{"compound": "NbBi12O20", "space_group": "I23", "method": "r2SCAN", "mean Bader basin volume V_Bader of Bi [Å^3]": 20.5, "mean Bader basin volume V_Bader of Nb [Å^3]": 10.9, "mean Bader basin volume V_Bader of O [Å^3]": 14.6}
{"compound": "WBi2Ba3O9", "space_group": "P-3c1", "method": "r2SCAN", "mean Bader basin volume V_Bader of Ba [Å^3]": 23.8, "mean Bader basin volume V_Bader of Bi [Å^3]": 17.4, "mean Bader basin volume V_Bader of W [Å^3]": 8.6, "mean Bader basin volume V_Bader of O [Å^3]": 14.5}
{"compound": "Au2Zr3", "space_group": "P4/mmm", "method": "r2SCAN", "mean Bader basin volume V_Bader of Zr [Å^3]": 17.5, "mean Bader basin volume V_Bader of Au [Å^3]": 24.9}
{"compound": "double perovskite strontium copper tellurate", "method": "r2SCAN", "mean Bader basin volume V_Bader of Sr [Å^3]": 15.9, "mean Bader basin volume V_Bader of Cu [Å^3]": 8.9, "mean Bader basin volume V_Bader of Te [Å^3]": 8.3, "mean Bader basin volume V_Bader of O [Å^3]": 12.8}
{"compound": "CrCuGeS4", "space_group": "Imma", "method": "r2SCAN", "mean Bader basin volume V_Bader of Cu [Å^3]": 13.7, "mean Bader basin volume V_Bader of Cr [Å^3]": 9.5, "mean Bader basin volume V_Bader of Ge [Å^3]": 11.1, "mean Bader basin volume V_Bader of S [Å^3]": 22.0}
{"compound": "V4MgO10", "space_group": "Pmm2", "method": "r2SCAN+U", "mean Bader basin volume V_Bader of Mg [Å^3]": 5.5, "mean Bader basin volume V_Bader of V [Å^3]": 7.4, "mean Bader basin volume V_Bader of O [Å^3]": 14.7}
{"compound": "ZrLi2K2S4", "space_group": "C2/m", "method": "r2SCAN", "mean Bader basin volume V_Bader of K [Å^3]": 21.1, "mean Bader basin volume V_Bader of Li [Å^3]": 3.3, "mean Bader basin volume V_Bader of Zr [Å^3]": 12.8, "mean Bader basin volume V_Bader of S [Å^3]": 33.2}
{"compound": "Ca3Cu2Zn2As4", "space_group": "P-3m1", "method": "r2SCAN", "mean Bader basin volume V_Bader of Ca [Å^3]": 13.7, "mean Bader basin volume V_Bader of Cu [Å^3]": 17.0, "mean Bader basin volume V_Bader of Zn [Å^3]": 15.2, "mean Bader basin volume V_Bader of As [Å^3]": 29.3}
{"compound": "SnAlPd4Y2", "space_group": "P-3m1", "method": "r2SCAN", "mean Bader basin volume V_Bader of Y [Å^3]": 15.1, "mean Bader basin volume V_Bader of Pd [Å^3]": 23.1, "mean Bader basin volume V_Bader of Al [Å^3]": 11.8, "mean Bader basin volume V_Bader of Sn [Å^3]": 21.5}
{"compound": "AuHf2Sb3", "space_group": "P-4m2", "method": "r2SCAN", "mean Bader basin volume V_Bader of Hf [Å^3]": 15.2, "mean Bader basin volume V_Bader of Au [Å^3]": 23.1, "mean Bader basin volume V_Bader of Sb [Å^3]": 27.5}
{"compound": "Co2YB2", "space_group": "P-1", "method": "r2SCAN", "mean Bader basin volume V_Bader of Y [Å^3]": 14.1, "mean Bader basin volume V_Bader of Co [Å^3]": 12.6, "mean Bader basin volume V_Bader of B [Å^3]": 10.1}
{"compound": "K3HBr2", "space_group": "P-3m1", "method": "r2SCAN+rVV10", "mean Bader basin volume V_Bader of K [Å^3]": 22.9, "mean Bader basin volume V_Bader of H [Å^3]": 25.1, "mean Bader basin volume V_Bader of Br [Å^3]": 46.0}
{"compound": "Pd3Sb2S2", "space_group": "I213", "method": "r2SCAN", "mean Bader basin volume V_Bader of Pd [Å^3]": 17.5, "mean Bader basin volume V_Bader of Sb [Å^3]": 23.2, "mean Bader basin volume V_Bader of S [Å^3]": 20.7}
{"compound": "CrPbCs2Br6", "space_group": "I4/mmm", "method": "r2SCAN+U+rVV10", "mean Bader basin volume V_Bader of Cs [Å^3]": 40.7, "mean Bader basin volume V_Bader of Pb [Å^3]": 23.7, "mean Bader basin volume V_Bader of Cr [Å^3]": 12.0, "mean Bader basin volume V_Bader of Br [Å^3]": 38.7}
{"compound": "ZnTa4SiC2", "space_group": "P-6m2", "method": "r2SCAN", "mean Bader basin volume V_Bader of Ta [Å^3]": 13.4, "mean Bader basin volume V_Bader of Zn [Å^3]": 18.2, "mean Bader basin volume V_Bader of Si [Å^3]": 17.6, "mean Bader basin volume V_Bader of C [Å^3]": 11.2}
{"compound": "Ni9Ta2La", "space_group": "R-3m", "method": "r2SCAN", "mean Bader basin volume V_Bader of La [Å^3]": 18.2, "mean Bader basin volume V_Bader of Ta [Å^3]": 14.5, "mean Bader basin volume V_Bader of Ni [Å^3]": 12.3}